Computed values

We ran r²SCAN on Er2RuAu3Sn2 in No. 115 (remark: doubtful: the cell and its end members may not have kept one structure) and found that its alloy formation enthalpy from the Fm-3m parent compounds ErAu2Sn and ErRu2Sn is 100.7 meV/atom.